Relaxed structures from a DFT study of the reaction OH* → H* + O* on Al/Rh-terminated RhAl(110) precovered with 8.9 O per nm²

They can include metastable forms and reference structures, such as a clean host or a free molecule. Learned potentials proposed many of the starting structures, and made any amorphous part.

A slab (Al32O9Rh32), relaxed in rev-vdW-DF2 with the first 32 atoms held:
73
Lattice="10.3569 0 0 -3.4523 9.7646 0 0 0 22.5" pbc="T T F"
Rh 0.863 1.221 6
Al 3.452 1.221 6
Rh 6.042 1.221 6
Al 8.631 1.221 6
Al 0 3.662 6
Rh 2.589 3.662 6
Al 5.178 3.662 6
Rh 7.768 3.662 6
Rh -0.863 6.103 6
Al 1.726 6.103 6
Rh 4.315 6.103 6
Al 6.905 6.103 6
Al -1.726 8.544 6
Rh 0.863 8.544 6
Al 3.452 8.544 6
Rh 6.042 8.544 6
Al 0 0 8.114
Rh 2.589 0 8.114
Al 5.178 0 8.114
Rh 7.768 0 8.114
Rh -0.863 2.441 8.114
Al 1.726 2.441 8.114
Rh 4.315 2.441 8.114
Al 6.905 2.441 8.114
Al -1.726 4.882 8.114
Rh 0.863 4.882 8.114
Al 3.452 4.882 8.114
Rh 6.042 4.882 8.114
Rh -2.589 7.324 8.114
Al 0 7.324 8.114
Rh 2.589 7.324 8.114
Al 5.179 7.324 8.114
Rh 0.899 1.207 10.149
Rh 6.037 1.227 10.138
Al 3.473 1.234 10.246
Al 8.639 1.211 10.173
Al 0.011 3.661 10.215
Rh 2.615 3.669 10.218
Rh 7.774 3.657 10.195
Rh -0.884 6.119 10.154
Al 1.721 6.094 10.163
Rh 4.329 6.081 10.162
Al 6.889 6.099 10.215
Rh 0.859 8.539 10.217
Al 3.463 8.545 10.231
Rh 6.052 8.553 10.209
Al 5.171 3.638 10.287
Al -1.732 8.54 10.256
Rh 2.572 0.046 12.137
Rh 7.641 0.162 12.142
Rh -0.783 2.355 12.096
Rh 0.839 4.928 12.11
Rh 2.593 7.235 12.096
Rh 7.751 7.244 12.138
Rh 6.047 4.913 12.157
Rh 4.495 2.228 12.257
Al 6.99 2.585 12.497
Al 3.429 4.665 12.616
Al 0.03 7.443 12.557
Al 6.767 9.56 12.635
Al 1.984 9.646 13.294
O 0.869 1.094 13.384
O -0.884 6.133 13.376
O 4.094 6.133 13.443
O 7.467 3.895 13.65
O 0.468 8.81 13.64
Al 1.292 2.778 13.73
O 2.973 3.281 13.672
Al -1.225 4.445 13.744
Al 4.627 7.803 13.66
O 6.337 8.176 13.708
O 3.402 8.96 14.213
O 0.051 3.633 14.61
